Calculated properties

Compound & Symmetry & Case & Method & Substitution energy [eV] \\
\hline
Ba$_{2}$Au & P-3m1, trigonal & Ni replacing Au, 1 out of 9 & DFT-HSE06 & 1.63 \\
La2PdAu3Ge4 & P-4m2 & Ga substituting for Ge (site 2 of 3), 1 in 16 & PET-OMAD-S (machine-learned potential) & -0.28 \\
Zr$_{2}$PtPdCu$_{2}$In$_{2}$ & P-4m2, tetragonal & Ni replacing Cu (site 1 of 2), 1 out of 8 & DFT-PBEsol & -0.09 \\
Sr$_{2}$AuGe$_{3}$ & Fmmm, orthorhombic & Pb replacing Ge (site 2 of 2), 1 out of 12 & PET-OMat-S (machine-learned potential) & 0.79 \\